Calculated properties

AgVO3 in C2/c by r2SCAN0 (remark: doubtful: this method may have relaxed the cell to another structure than the given one) => theoretical largest eigenvalue gap in the neighborhood of the Fermi level 4.481 eV, theoretical occupied-unoccupied gap 4.481 eV
trigonal Al1 P1 Si1 in P3m1, #156, indium-on-aluminum substitution (next to 3 P and 1 Si), substitution level 1/18 by DD-r2SCANH => theoretical largest eigenvalue gap in the neighborhood of the Fermi level 1.823 eV, theoretical occupied-unoccupied gap 1.823 eV
rhombohedral Ba1 Ga1 Ir1 Sr1 in R3m, #160, (11-20) surface plane, 4.3 Å thick layer by DFT-r2SCAN => E_vac − E_F 2.44 eV
CuAsTe3 in Cmc21, (100) surface, 8.5 Å film by HISS => theoretical VBM–CBM gap 0.98 eV
rhombohedral Cl3 Rb1 Sn1 in R-3, #148, neutral rubidium vacancy defect, supercell of 30 atoms by DFT-r2SCAN => theoretical largest eigenvalue gap in the neighborhood of the Fermi level 3.716 eV, theoretical occupied-unoccupied gap 0.032 eV
Mg4AlSn in P4/mmm, (101) surface, 11.6 Å film by vdW-DF-C09 => E_vac − E_F 3.34 eV
Cu2Al3 in P-3m1, Rh substituting for Al (6-fold site), 1 in 18 by DFT-HSE06 => DOS within ~0.4 eV of E_F 0.214 states/eV per atom
Ge5C3 in I-42m by LC-ωPBE => theoretical VBM–CBM gap 5.49 eV
NbW2Mo8 in C2/m by DFT-r2SCAN => separation of the closest pair of atoms 2.705 Å
rhombohedral C2 N2 Nb1 Ti3 in R3m, #160, (11-20) surface plane, 7.6 Å thick layer by DFT-PBEsol => surface energy 3.28 J m-2
monoclinic Hf1 Pt3 S2 Se6 in Cm, #8, neutral selenium vacancy defect (site 4 of 6), supercell of 24 atoms by HSE06+D3(BJ) => theoretical occupied-unoccupied gap 0.171 eV
cubic Au1 Cu2 Ti1 in Fm-3m, #225 by vdW-DF-cx => DOS within ~0.4 eV of E_F 0.621 states/eV per atom, Hill-averaged shear modulus G_H 51.14 GPa, Young's modulus (Voigt–Reuss–Hill average) 139.5 GPa, VRH Poisson's ratio 0.364
tetragonal As1 Be2 P1 Sr1 in I4mm, #107, (100) surface plane, 7.4 Å thick layer by DFT-r2SCAN (remark: doubtful: the cells may differ in a second way, such as a distortion that only some of them made, so their differences needn't come from the stated change) => ionization potential 4.53 eV
tetragonal Cr1 Ga3 Ti4 in I4/mmm, #139, (100) surface plane, 6.4 Å thick layer by DFT-PBEsol => E_vac − E_F 4.48 eV
tetragonal Mn2 Pt9 Sn1 in P4/mmm, #123, neutral platinum vacancy defect (site 2 of 4), supercell of 24 atoms by DFT-PBEsol => DOS within ~0.4 eV of E_F 0.714 states/eV per atom, spin polarisation in the vicinity of the Fermi level 29.85 %, total spin magnetic moment of the cell 16.13 μ_B, highest spin moment of any atom 3.800 μ_B
Sr4Pt4InGaSn6 in P1 by PET-MAD-S 1.6 (machine-learned potential) => Hill-averaged shear modulus G_H 24.89 GPa, Young's modulus (Voigt–Reuss–Hill average) 65.03 GPa, highest Γ-point phonon frequency of the simulation cell 171.3 cm⁻¹, Sr2Pt2InSn3–Sr2Pt2GaSn3 mixing energy (Cm endmembers as reference) 2.128 meV per atom, VRH Poisson's ratio 0.306, polycrystalline longitudinal elastic wave velocity v_l 3.242 km s⁻¹
IrRh5Pt4 in P4/mmm, Ag substituting for Rh (site 2 of 3), 10% Ag by DFT-r2SCAN => DOS within ~0.4 eV of E_F 1.346 states/eV per atom
hexagonal As2 Mo1 Sc6 in P-62m, #189, (10-10) surface plane, 18.8 Å thick layer by DFT-HSE06 => DOS within ~0.2 eV of E_F 0.432 states/eV per atom
tetragonal Ni9 Sb1 Si2 in P4/mmm, #123, neutral antimony vacancy defect, pure-element reservoirs, 48-atom supercell by DFT-r2SCAN => formation energy 1.91 eV
monoclinic Ag1 Pd1 Si2 Zn1 in C2, #5 by optB88-vdW => DOS within ~0.4 eV of E_F 0.274 states/eV per atom
monoclinic Hf3 N6 Nb1 Sc2 in C2/m, #12, phosphorus-on-nitrogen substitution (site 1 of 2), substitution level 1/18 by DFT-r2SCAN => a-axis lattice constant 5.573 Å, lattice parameter b 9.646 Å, cell length c 5.548 Å, average distance from the dopant site to its 6 nearest neighbors 2.410 Å, relative change in volume per atom 3.123 %
Cs3KAg2SbAs in Pm by DFT-HSE06 => Hill-averaged shear modulus G_H 6.20 GPa, Young's modulus (Voigt–Reuss–Hill average) 16.45 GPa, Cs3KAg2Sb2–Cs3KAg2As2 mixing energy (Pm endmembers as reference) -3.120 meV per atom, VRH Poisson's ratio 0.328, polycrystalline longitudinal elastic wave velocity v_l 2.303 km s⁻¹, isotropic aggregate V_S 1.166 km s⁻¹
NbCo2Cu in Fm-3m by DFT-r2SCAN => DOS within ~0.4 eV of E_F 0.495 states/eV per atom
hexagonal In1 La1 Pd1 Pt1 in P63mc, #186, (10-10) surface plane, 12.0 Å thick layer by DFT-PBEsol => theoretical VBM–CBM gap 0.00 eV